Simulation summary

Al2 As5 Ga4 Sb1 [P3m1]
functional: GGA-PBEsol
remark: without LO-TO splitting
ω_max(Γ): 364 cm⁻¹

Bi1 H1 Mg1 Pb1 [P4/nmm]
functional: SevenNet-l3i5 (machine-learned potential)
remark: without LO-TO splitting
ω_max(Γ): 220 cm⁻¹